DFT results

When interstitial O next to interstitial O in α-quartz SiO2 (P3221) (charge -1, spin 1/2, about C1 symmetry, nucleus: O with 1 O at 1.31 Å and 1 Si at 1.97 Å, part of the defect, 1.31 Å from the atom with the most spin) is calculated with DD-PBE0 on HSE06 geometries, the isotropic ¹⁷O hyperfine constant A$_{iso}$ is -54.9 MHz, the ¹⁷O axial hyperfine parameter b with A∥ = a + 2b is -80.0 MHz, the ¹⁷O quadrupole coupling constant is -13.9 MHz and the net spin within the atom's Voronoi cell is 0.441 electrons.

When C on O's site next to F on O's site in monoclinic HfO2 (P21/c) (charge +2, spin 1/2, on the O site with 3 Hf at a mean 2.08 Å and the O site with 3 Hf at a mean 2.08 Å, about C1 symmetry, nucleus: O with 1 C at 1.45 Å and 3 Hf at 2.20 to 2.21 Å, 1.45 Å from the atom with the most spin) is calculated with PBEsol on HSE06 geometries, the isotropic ¹⁷O hyperfine constant A$_{iso}$ is -5.99 MHz, the ¹⁷O axial hyperfine parameter b with A∥ = a + 2b is -12.7 MHz, the ¹⁷O quadrupole coupling constant is -6.79 MHz and the net spin within the atom's Voronoi cell is 0.080 electrons.

We ran DD-PBE0 on HSE06 geometries on Cr substituting for Al (Cr$_\text{Al}$) in sapphire (Al$_2$O$_3$) (charge 0, spin 3/2, about C3 symmetry, nucleus: O with 3 Al at 1.84 to 1.96 Å and 1 Cr at 1.94 Å, 1.94 Å from the atom with the most spin, mean of 3 alike) and found that its isotropic ¹⁷O hyperfine constant A$_{iso}$ is 2.12 MHz, its ¹⁷O axial hyperfine parameter b with A∥ = a + 2b is 1.45 MHz, its ¹⁷O quadrupole coupling constant is 2.43 MHz and its net spin within the atom's Voronoi cell is 0.031 electrons.